DFT results

GGA-PBEsol run on Cs2BiOF5 in I4mm finished: V/N = 22.5 A^3/atom
r2SCAN meta-GGA run on CdO in Fm-3m finished: K_0 = 150 GPa [lab value: bulk modulus = 140 GPa]
SevenNet-0 (machine-learned potential) run on PdNi3Si4 in Amm2 finished: E_f = -0.45 eV/atom
r2SCAN meta-GGA run on Mg2YFe2 in I4/mmm finished: E_f = 0.22 eV/atom